Computed values

With DFT-LDA, we obtain for a sheet of monoclinic PtS6Sn2 [C2/m] (1L) a m_e* of 0.74 m_e. With r2SCAN+D3(BJ), we obtain for CrTe2I [C2/m] a m_e* of 0.47 m_e. With r2SCAN+D4, we obtain for Sr4BiBr5 [C2/m] a m_e* of 0.37 m_e. With MS0, we obtain for orthorhombic CsRb2S2Se2Ta [Fmm2] a m_e* of 1.14 m_e. Calculations on monoclinic HfO8W2 [C2/m] with rev-vdW-DF2 yield a m_e* of 0.83 m_e. With SOGGA, we obtain for tetragonal ClCsF [I4/mmm] a m_e* of 1.92 m_e. With DFT (PBEsol), we obtain for monoclinic Ag4Bi3Li2Rb6Sb [Cm] a m_e* of 0.28 m_e. With DFT (PBEsol), we obtain for trigonal As2CuLaMg [P3m1] a m_e* of 0.44 m_e.